First-principles data

(Zn, Mo)-codoped w-GaN with Zn on 6.25% and Mo on 2.08% of cation sites (unstressed, one Ga₄₄Zn₃MoN₄₈ SQS, +P to −P along the lowest unconstrained path located, 48 f.u. switched) was studied in HSE06 on r²SCAN+rVV10 geometries, where its calculated bandgap (at the transition state) equals 2.0 eV. the gas-phase protolysis SiHCl3 + CH3OH → SiCl3OCH3 + H2 was studied in r²SCAN-D4//ωB97X-D3(BJ), where its enthalpy change of the reaction at 298 K equals -110.8 kJ/mol. Zinc-site lithium in zinc oxide ZnO (defect charge -1, conc. 1E20 cm-3, w/o free-carrier scattering, directional avg.) was studied in r²SCAN + T-matrix and Boltzmann transport (remark: this method missed its lab check on dopants that give free carriers), where its κL (300 K, defect mass perturbation only) equals 42.3 W/mK. a free-standing (110) film of 6 cation layers cut from monoclinic (P21/c) Hf0.5Zr0.5O2 (Hf and Zr in alternate planes, bare) was studied in one-shot HSE06 on r²SCAN+rVV10 orbitals and geometries (remark: not checked against measurements), where its E_surf (mean of both faces) equals 1.4 J m⁻², its E_rel (reference: bulk monoclinic P21/c) equals 569.4 meV per cation and its polymorph energy of the bulk from which the slab was cut, measured from the monoclinic (P21/c) bulk equals 0.1 meV per cation. A nitrogen–tin defect pair (N_Si–Sn_Si) in Si (C3v-symmetric defect, net charge 0) was studied in RPBE at r²SCAN's lattice, where its average distance between the defect N and its 3 neighbouring Si atoms in a supercell of 64 lattice sites sampled at a single k-point equals 1.945 angstrom. A Si atom (bonded to 1 H at 1.49 Å and 3 Si at 2.37 to 2.43 Å; 0.5 Å into the Si from the Si/SiO2 interface at the channel's upper face) in a stack of ZrO₂/SiO₂ on a (001)-oriented silicon substrate was studied in PBEsol ΔSCF on HSE06 geometries (remark: atoms' shifts narrowly missed their lab check; one small model of the interface; the frozen core made Si's shifts 12% too large in test molecules), where its Si 2p XPS peak shift towards higher binding energy from the average position inside the elemental silicon equals 0.19 eV, its initial-state (IS) term of the Si 2p core-level shift (CLS) with the mean line inside the Si taken as zero equals -0.02 eV and its final-state screening component of the Si 2p XPS shift from the mean line in the bulk-like region of the Si equals 0.21 eV. a MoS₂ monolayer with F on 1.4 S sites per nm² (surface unit cell of 1.40 nm²) was studied in r²SCAN+rVV10 (remark: from a provisional projection), where its ICOHP(F-Mo), mean for added F bonded to 3 Mo equals -1.83 eV and its avg. F-Mo bond order from ICOBI, added F on 3 Mo equals 0.22. Within PBE0-D3(BJ)//ωB97X-D3(BJ), gaseous TaF2 (name: tantalum difluoride) (remark: not checked against measurements; a ground state's spin is unsure) is found to have a vertical ionisation energy (VIE) of 8.60 eV, an IP_ad of 8.10 eV, an E(neutral) − E(anion) with both at the neutral equilibrium geometry of 1.22 eV, an electron affinity E(optimized neutral) − E(optimized anion) of 1.21 eV and an anion vertical electron detachment energy (VEDE) of 1.28 eV. Within r²SCAN-D4//ωB97X-D3(BJ), the formation of the CO⁺/MoCl(CO)⁻ ion pair in electron collisions with free MoCl(CO)₂ molecules (remark: not checked against measurements; a ground state's spin is unsure) is found to have a thermochemical threshold Eth(0 K) of 13.88 eV. A Ga atom (bonded to 4 O; to 5 O without the defect; 3.60 Å from the defect) at interstitial H (charge -1; as a hydroxyl; nearest metals Ga at 2.4 Å, In at 2.4 Å, Zn at 2.6 Å, In at 2.8 Å and In at 3.1 Å) in amorphous In-Ga-Zn oxide (In:Ga:Zn = 10:1:1) was studied in r2SCAN (remark: such values missed their lab check; a learned potential made the glass; metals trap two of the electrons, and in HSE06 such forms are almost never as stable as charge +1; includes a lasting rearrangement of the glass), where its C_Q(⁷¹Ga) equals 22.4 MHz and its quadrupole asymmetry parameter η equals 0.81. Within r2SCAN, an O atom (bonded to 2 In and 2 Zn; 3.08 Å from the defect) at an O vacancy (charge +2; the missing O was bonded to 2 In, 1 Ga and 1 Zn; nearest metals In at 2.0 Å, Zn at 2.2 Å, Ga at 2.3 Å, In at 2.7 Å and Zn at 3.3 Å) in amorphous indium gallium zinc oxide with an atomic ratio of In:Ga:Zn = 1:3:6 (remark: not checked against measurements; a learned potential made the glass; includes a lasting rearrangement of the glass; without the cell's charged background, about 0.2 eV higher per unit of positive charge; with the core hole its sign may differ) is found to have an initial-state chemical shift of the O 1s binding energy from its mean in the defect-free film of 0.41 eV and an O 1s binding energy shift in the initial-state approximation, relative to the same atom without the defect of 0.10 eV. Within HSE06 (relaxed in HSE06), oxygen interstitial defect in amorphous In-Ga-Zn oxide of metal composition In:Ga:Zn = 4:1:1 (at a site where it rests at charge 0 as a peroxide ion, with O bonded to In at 2.32 Å, In at 2.35 Å, Zn at 2.49 Å, and O bonded to In at 2.24 Å, In at 2.27 Å, In at 2.62 Å, Fermi level at the conduction band minimum, against ½O2) (remark: a learned potential made the glass; not checked against measurements, and a related check on crystals missed; one site in one model; includes a lasting rearrangement of the glass) is found to have an E_f (q = 0) of 0.50 eV, an E_f (q = -1) of 0.36 eV and an E_f (q = -2) of -0.73 eV. Within DD-RSH-CAM, nitrogen at an interstitial site in cubic CaF₂ (remark: a lower state may be missing; the carriers may be the host's own; a charge may not be stable; the host's gap may be too wide; this method missed its lab check) is found to have a trap level Et − Ev (3+/2+) of 3.18 eV, a trap depth Ec − Et (3+/2+) of 10.17 eV, a trap level Et − Ev (2+/+) of 4.57 eV and a trap depth Ec − Et (2+/+) of 8.77 eV. Within r²SCAN+rVV10, SiH3(NMe2) adsorbed on dried amorphous SiO2, with strained, exposed Si and 1.4 free OH per nm² (coverage 0.69 per nm², intact) (remark: one small patch, and a learned potential made the glass; the surface is metastable, as it has a lower form; at best metastable, as a reacted form is lower in r2SCAN+rVV10) is found to have an adsorption-induced deformation energy of the surface of 1.17 eV, a deformation energy of the adsorbate of 0.43 eV, an adsorbate-surface interaction energy E_int at the adsorbed geometry of -3.37 eV and a nonlocal dispersion component of E_ads of -0.37 eV. Within optB88-vdW//rev-vdW-DF2, the surface reaction RhF₆(ads) + Si(ads) → RhF₅(ads) + SiF(ads) on Rh(111) (remark: the same calculation in rev-vdW-DF2 missed its lab check; the top lies below the separated reactants or products) is found to have an activation energy relative to the separately adsorbed reactants of -0.08 eV. An In atom (with a share of the trapped electrons; neighbours O at 2.19, 2.33, 2.37 and 2.40 Å; nearest metal Zn at 2.68 Å; 2.04 Å from the defect) at an O vacancy holding one H (charge -1; as H on metal; the missing O was bonded to 1 In, 1 Ga and 2 Zn; nearest metals Ga at 2.0 Å, In at 2.1 Å, Zn at 2.3 Å, Zn at 2.4 Å and In at 3.6 Å) in amorphous InGaZnO₄ (a-InGaZnO₄) was studied in r2SCAN (remark: a learned potential made the glass; it may ionize in a larger cell; metals trap two of the electrons, and in HSE06 such forms are almost never as stable as charge +1), where its additional s electron count in the atom's sphere compared with its defect-free value equals 0.29.